Simulation summary

At the r²SCAN level, SrTa4O11 (P6322, #182) (spin-unpolarized) shows a computed band gap E_g of 4.05 eV.
At the r²SCAN level, CuInZrS3 (Cmcm, #63) shows a computed band gap E_g of 0.69 eV.
According to HSE06, Li2MoO4 (R-3) has a computed band gap E_g of 6.12 eV.
According to r2SCAN+rVV10, MgAl2Te2S2 (C2, #5) has a computed band gap E_g of 2.15 eV.
At the r²SCAN level, Ba2GaTaO6 (Fm-3m, #225) shows a computed band gap E_g of 4.46 eV.
At the DD-r2SCANH with spin-orbit coupling level, orthorhombic NaTaO3 (Pnma) shows a computed band gap E_g of 4.85 eV. In experiments on NaTaO3 (Pnma), the band gap is 4.0 eV (perovskite, powder, solid-state synthesis at 850 °C).
At the HSE06 level, Sc(SH)S (R3m) shows a computed band gap E_g of 2.92 eV.
At the HSE06 level, Tl2Nb4O11 (C2/c, #15) shows a computed band gap E_g of 3.15 eV.